Calculated properties

According to GGA-PBEsol, diffusion of the Sc vacancy along the Σ3 (112)[1-10] symmetric tilt grain boundary in L12 Al3Sc (remark: not checked against measurements) has a migration barrier along [1-10] of 1.44 eV, a migration barrier along [11-1] of 2.64 eV, a minimum migration barrier over directions, relative to the bulk value of -2.08 eV and a migration barrier in the easiest direction minus the bulk's, plus the segregation energy of -2.47 eV.

At the RPBE//rev-vdW-DF2 level, a C5H5 adsorbate layer on the iridium (211) surface (surface cell area 1.09 nm²) (remark: not checked against measurements) shows a ΔE_f per adsorbate at 0.9 nm^-2 vs. CH₄(g) and H₂(g), mean of 4.91 eV, a ΔE_f per adsorbate at 1.8 nm^-2 vs. CH₄(g) and H₂(g), mean of 5.05 eV, a ΔE_f per adsorbate at 2.7 nm^-2 vs. CH₄(g) and H₂(g), mean of 5.38 eV and a ΔE_f per adsorbate at 3.7 nm^-2 vs. CH₄(g) and H₂(g), mean of 6.24 eV.